Calculated properties

## dibismuth triselenide (P63mc)
vdW-DF3-opt2 results
ρ: 7.48 g/cm^3
energy above the lowest-energy combination of other phases: -65 meV/atom
expt.: Bi2Se3 (hexagonal, R-3m): density 7.5 g/cm³ (298 K)

## Ti3V2Ge3 (P63/mcm)
r²SCAN results
ρ: 6.35 g/cm^3
cohesion energy: 5.06 eV atom⁻¹
total DOS at the Fermi energy: 0.426 per eV per atom